ωB97M-V/SMD//B3LYP-D4 predicts that water attack with Si–N bond rupture, facilitated by H₃PO₄ in aqueous solution, on Si(NH₂)-NH at a corner of the Si₄(NH)₆ cage (a silicon nitride cluster with H on all other corners) (1 M etchant, 3 more waters treated explicitly, associative channel) (remark: this method missed its lab check; ωB97M-V's Si-N barriers are far below those from measured etch rates) has a Gibbs energy barrier at 25 °C (largest rise from the reactants or any minimum reached first) of 15.0 kJ/mol and a log10 of the Eyring rate per bond in s⁻¹ (25 °C, 1 mol/L of etchant) of 10.2.